SCAN gives a neutral Ta-on-Hf antisite defect (Ta_Hf) in HfTa2Si6 (space group C222) (36-atom cell, from the pure elements) (remark: doubtful: it includes the strain energy of another functional's geometry) a formation energy of 0.29 eV.
DFT-PBEsol gives a neutral Sn-on-S antisite defect (Sn_S) in SnGeSSe (space group R3m) (28-atom cell, from the pure elements) (remark: doubtful) a formation energy of 1.90 eV.
vdW-DF-cx gives a neutral Bi vacancy (V_Bi) (site 2 of 2) in GeBi4Te7 (space group P-3m1) (36-atom cell, from the pure elements) (remark: doubtful: it includes the strain energy of another functional's geometry) a formation energy of 2.70 eV.
DFT-PBE gives a neutral Si-on-C antisite defect (Si_C) (site 3 of 5) in 15R-SiC (40-atom cell, Si-rich) (remark: doubtful: it includes the strain energy of another functional's geometry) a formation energy of 4.66 eV.
vdW-DF gives the neutral H interstitial (H_i) in Cu2Cd5 (space group P6_3/mmc) (28-atom cell, Cd-rich) (remark: doubtful: it includes the strain energy of another functional's geometry) a formation energy of 0.71 eV.
DFT-PBEsol predicts that a neutral B vacancy (site 2 of 2) in Al2B3N5 (space group C2) (30-atom cell, from the pure elements) has a formation energy of 7.60 eV.
DFT-PBE gives a neutral Mg vacancy (V_Mg) (site 1 of 2) in Mg4ZnO5 (space group R-3m) (40-atom cell, from the pure elements) a formation energy of 8.05 eV.
DFT-PBE predicts that a neutral Ge interstitial in GeSi7 (space group P-43m) (32-atom cell, Ge-rich) has a formation energy of 3.78 eV.